Simulation summary

Formula	Case	Functional	Remark	Impurity segregation energy from substitutional solution in bulk tungsten, energetically most favourable site (negative if bound) [eV]
S segregated at the Σ5 (210)[001] symmetric tilt grain boundary in bcc W	Γ = 1/0.90 atoms/nm²	RPBE	the same calculation in r2SCAN missed its lab check	-3.12